First-principles data

GGA-PBE run on HfNb3Al2C2 (space group P3m1), substitutional scandium on the niobium site (site 2 of 3), 1 in 12 finished: substitutional energy = -0.2 eV
GGA-PBEsol run on In3Ga2N5 (space group Cm), Al substituting for In (site 1 of 3), 1 in 9 finished: substitutional energy = -2.9 eV
PET-OMAD-S (machine-learned potential) run on W2MoSi6 (space group Fmmm), substitutional indium on the silicon site (next to 3 Mo, 5 Si and 2 W), 1 in 18 finished: substitutional energy = 2.3 eV
AM05 run on Cu2InAlO4 (space group R-3m), substitutional cadmium on the indium site, 1 in 4 (remark: doubtful: it includes the strain energy of another functional's geometry) finished: substitutional energy = 1.8 eV
r²SCAN run on HfO2 (space group Pca21), Nb substituting for Hf, 1 in 8 (remark: doubtful: it includes the strain energy of another functional's geometry) finished: substitutional energy = 3.5 eV
LDA run on Ge9Si5 (space group Cm), substitutional phosphorus on the silicon site (site 2 of 5), 1 in 15 (remark: doubtful: it includes the strain energy of another functional's geometry) finished: substitutional energy = 0.6 eV
LDA run on Pb4SSe3 (space group R-3m), substitutional bismuth on the selenium site (site 1 of 2), 1 in 12 finished: substitutional energy = 1.8 eV
PET-MAD-S 1.6 (machine-learned potential) run on K2NbBiO6 (space group Fm-3m), Ta substituting for Nb, 1 in 4 finished: substitutional energy = -0.8 eV
SevenNet-0 (machine-learned potential) run on HfTiN2 (space group P4/mmm), substitutional carbon on the nitrogen site (next to 2 Hf and 4 Ti), 1 in 16 finished: substitutional energy = 1.2 eV
SCAN run on Mg16ScAl12 (space group I-43m), substitutional silver on the magnesium site (16-fold site), 1 in 16 (remark: doubtful: it includes the strain energy of another functional's geometry) finished: substitutional energy = 0.0 eV
r²SCAN run on CaCH2O3Cl (space group C2/m), Sc substituting for Ca, 1 in 4 finished: substitutional energy = 0.9 eV
PET-MAD-S 1.6+D3(BJ) (machine-learned potential) run on W2SSe3 (space group P3m1), P substituting for S, 1 in 4 finished: substitutional energy = 1.4 eV
PET-OMat-S (machine-learned potential) run on WMo3Se2Te6 (space group P3m1), Sb substituting for W, 1 in 4 (remark: doubtful: it includes the strain energy of another functional's geometry) finished: substitutional energy = 2.8 eV
r2SCAN+D3(BJ) run on La2Pt3AuSi4 (space group C2), substitutional aluminum on the silicon site (site 1 of 2), 1 in 12 (remark: doubtful: it includes the strain energy of another functional's geometry) finished: substitutional energy = -0.3 eV
SevenNet-l3i5 (machine-learned potential) run on Sc2InGaO6 (space group Cm), substitutional chlorine on the oxygen site (next to 1 Ga), 1 in 18 finished: substitutional energy = 2.1 eV
PBE+D3(BJ) run on zinc-blende BAs, substitutional selenium on the arsenic site, 1 in 16 (remark: doubtful: it includes the strain energy of another functional's geometry) finished: substitutional energy = 1.7 eV